Computed values

We ran r2SCAN on the (001) face of triclinic SnInSe3 in P-1 (7.2 Å thick film) (remark: doubtful: it includes the strain energy of another functional's geometry) and found that its surface energy σ is 0.21 J/m2. We ran PBEsol on the (010) face of orthorhombic ordered AlAs0.6Sb0.4 in Imm2 (10.4 Å thick film) and found that its surface energy σ is 0.66 J/m2.